Calculations on IrAsTe [Pca21] with WC (remark: doubtful: it includes the strain energy of another functional's geometry) yield a heat of formation of -0.41 eV/atom.
Calculations on Hf2TiMoN2 [Amm2] with PET-OMat-S (machine-learned potential) yield a heat of formation of -1.10 eV/atom.
Calculations on orthorhombic MoCr2Ge [Ama2] with GGA-PBEsol yield a heat of formation of -0.14 eV/atom.
Calculations on B8AsP3Sb4 [C2] with r2SCAN meta-GGA yield a heat of formation of 0.02 eV/atom.
With PET-OMat-S (machine-learned potential), we obtain for hexagonal HfFeAs [P-62m] (remark: not the ground state) a heat of formation of -0.65 eV/atom.
With SCAN+rVV10, we obtain for trigonal MoW2Se3Te3 [P3m1] a heat of formation of -0.11 eV/atom.
Calculations on monoclinic BeCdZn2TeSe3 [Pm] with HSE06 hybrid DFT yield a heat of formation of -0.71 eV/atom.
With optPBE-vdW, we obtain for tetragonal Sr2HfTiSe6 [P4mm] a heat of formation of -1.41 eV/atom.
With SevenNet-l3i5 (machine-learned potential), we obtain for monoclinic Sr2RhZn [P21/m] a heat of formation of -0.33 eV/atom.
Calculations on Tl4SnSe8 [R3m] with PET-MAD-S 1.6 (machine-learned potential) yield a heat of formation of -0.23 eV/atom.
With r2SCAN meta-GGA, we obtain for cubic CsHg [Pm-3m] a heat of formation of -0.20 eV/atom.
With vdW-DF, we obtain for orthorhombic ordered ZrS1.5Se0.5 [Fmm2] (remark: doubtful: it includes the strain energy of another functional's geometry) a heat of formation of -1.30 eV/atom.
With HSE06 hybrid DFT, we obtain for trigonal Mg2Hg2SSe3 [P3m1] a heat of formation of -0.85 eV/atom.
Calculations on monoclinic PbSe3 [P21/m] with rev-vdW-DF2 yield a heat of formation of -0.19 eV/atom.
Calculations on cubic FeRh2Ge [Fm-3m] with RPA@PBEsol (remark: doubtful: it includes the strain energy of another functional's geometry) yield a heat of formation of -0.37 eV/atom.
Calculations on trigonal Nb3S5Se [P3m1] with rev-vdW-DF2 yield a heat of formation of -1.16 eV/atom.
With r2SCAN meta-GGA, we obtain for orthorhombic Mg3HfTi2Ag6 [Cmmm] a heat of formation of -0.06 eV/atom.
Calculations on orthorhombic UPb2 [Cmmm] with HSE06 hybrid DFT (remark: doubtful: it includes the strain energy of another functional's geometry) yield a heat of formation of -0.28 eV/atom.
With r2SCAN meta-GGA, we obtain for Mn2N [P42/mnm] a heat of formation of -0.34 eV/atom.
With mBEEF, we obtain for rhombohedral NbTaCo3Ir [R3m] (remark: doubtful: it includes the strain energy of another functional's geometry) a heat of formation of -0.28 eV/atom.
With optPBE-vdW, we obtain for tetragonal La4InSnGe4 [P4/m] a heat of formation of -0.79 eV/atom.
Calculations on cubic BaVO3 [Pm-3m] with HSE06 hybrid DFT (remark: doubtful: it includes the strain energy of another functional's geometry) yield a heat of formation of -2.79 eV/atom.
Calculations on tetragonal ZrPt2Si3 [I4/mmm] with optPBE-vdW yield a heat of formation of -0.66 eV/atom.
Calculations on tetragonal Pt4S [P-421c] with mBEEF (remark: doubtful: it includes the strain energy of another functional's geometry) yield a heat of formation of 0.22 eV/atom.